Calculated properties

formula; space group; system; functional; result
LaHBr2; P63/mmc; sheet, 3 layers; vdW-DF2; computed minimum direct band gap 3.327 eV
MgCdI4; P2/m, No. 10; two-dimensional (2D) nanosheet, 2 layers; r²SCAN+D3(BJ); computed minimum direct band gap 2.770 eV
Li3LaAs2; P-3m1, No. 164; (10-10)-oriented surface, 14.9 Å film; HSE06 hybrid DFT; computed minimum direct band gap 0.970 eV
GaAlSb2; Pmn21; -; HSE06 hybrid DFT; "computed minimum direct band gap 1.056 eV; hole effective mass (harmonic mean over directions) 0.167 m0"